Simulation summary

1. CrGeLaO₅ (#55): r²SCAN+U energy above hull 0.0 meV/atom, density 5.96 g/cm³
2. BaBe2Si2O7 (Pmn21): r²SCAN shear modulus 70.1 GPa, Young's modulus 168 GPa, Poisson ratio 0.20, density 4.01 g/cm³, hydrostatic bulk modulus 92.7 GPa, universal anisotropy index 0.05 [expt.: BaBe2Si2O7 (barylite): density = 4.027 g/cm³]
3. KMo₂O₈Tl₃ (#164): r²SCAN electron density of states mass 2.5 m_e, effective density of conduction states at 300 K 9.9e+19 per cm³, distance to the next conduction band 0.00 eV, hole mass 1.0 m_e, hole density of states mass 1.0 m_e, effective density of valence states at 300 K 2.7e+19 per cm³
4. MnRuRhGe (F-43m): r²SCAN bulk modulus 220 GPa
5. CrS₈W₃ (#187): r²SCAN+rVV10 electrons per atom (filled shells, Cr 3d) 5.0, band centre from the Fermi level (filled shells, Cr 3d) -2.90 eV, electrons per atom (filled shells, W 5d) 4.9, electrons per atom (filled shells, S 3p) 4.3, band centre from the Fermi level (filled shells, S 3p) -3.96 eV
6. NSnZr₃ (#63): r²SCAN mean Bader basin volume (Zr) 16.4 Å³, mean Bader basin volume (Sn) 30.0 Å³, mean Bader basin volume (N) 12.8 Å³
7. NaSr3Br7 (Cmcm): r²SCAN+rVV10 mean Bader charge (Na) 0.88 e, mean Bader charge (Sr) 1.61 e, mean Bader charge (Br) -0.82 e
8. HfAu2Zn (P4/mmm): r²SCAN interband ε2 (3 eV) 13, interband ε2 (5 eV) 8.5
9. B₄CoMg (#55): r²SCAN volume 8.4 Å³ per atom
10. Cr₅NaSe₈ (#12): r²SCAN mean Bader basin volume (Na) 12.7 Å³, mean Bader basin volume (Cr) 10.7 Å³, mean Bader basin volume (Se) 29.4 Å³
11. AsO₈Sc₂V (#119): r²SCAN bulk modulus 163 GPa
12. CeCoSb₂ (#129): r²SCAN (remark: metallic, and in good metals electrons carry most of the heat) bulk over shear modulus 1.12, longitudinal sound speed 3.72 km/s, transverse sound speed 2.37 km/s, mean sound speed 2.61 km/s, Debye temperature 271 K, minimum lattice thermal conductivity 0.58 W/(m K)